First-principles data

[DFT (PBEsol)] Ni2FeY3 in P4/mmm: K0 = 96 GPa
[hybrid DFT (HSE06)] LaGeN2F in Cmcm, -0.8% [100] uniaxial strain: theoretical Eg = 2.63 eV
[DFT (PBEsol)] PtCaSi2 in P6_3/mmc: second-order elastic constant C44 = 61.94 GPa, isotropic Poisson ratio (VRH) = 0.306, speed of sound (longitudinal, polycrystalline) = 4.303 km s⁻¹, polycrystalline transverse sound velocity = 2.276 km s⁻¹, elastic-constant Debye temperature TD = 289.9 K
[hybrid DFT (HSE06)] MoTa3C4 in Pmmm: elastic-constant Debye temperature TD = 633.2 K
[MN15] KBaSb in P63/mmc: theoretical direct band gap = 1.464 eV
[DFT (r2SCAN)] GaSbTa2O8 in P2: E_form = -2.44 eV/atom
[DFT (PBEsol)] Mg5CaP4 in P-3m1: theoretical direct band gap = 1.943 eV
[WC] RuMoV2 in P4/mmm: density of electronic states g(E) within roughly 0.2 eV on either side of the Fermi level = 0.536 states/eV per atom, average vF = 4.308 10⁵ m/s
[hybrid DFT (HSE06)] Ca2AgAs in Fm-3m (remark: doubtful: it includes the strain energy of another functional's geometry): E_form = -0.76 eV/atom
[PET-OMat-S (machine-learned potential)] Al4YMg in P-3m1: average volume per atom = 19.5 Å3/atom
[SevenNet-l3i5 (machine-learned potential)] Ti2PtNiGe2 in R3m: E_form = -0.80 eV/atom
[hybrid DFT (HSE06)] ordered Mg0.5Zn0.5S0.25Te0.5Se0.25 in Pm: average volume per atom = 27.0 Å3/atom
[DFT (PBEsol)] Mo5V2Ta in I4/mmm: average volume per atom = 15.0 Å3/atom
[B1WC] Sc2Lu2S3O4 in Amm2: theoretical Eg = 3.00 eV
[DFT (PBEsol)] ZnCaBaTe3 in Cmcm, sheared by +2.25% between the [001] and [100] axes: low-frequency dielectric constant = 14.7
[optB88-vdW] hcp Ir in P6_3/mmc, under biaxial strain of +3.6% in the (11-20) plane: density of electronic states g(E) within roughly 0.2 eV on either side of the Fermi level = 1.384 states/eV per atom, average vF = 4.794 10⁵ m/s, strain energy = 67.96 meV per atom, avg. in-plane stress (+ = tension) = 19.35 GPa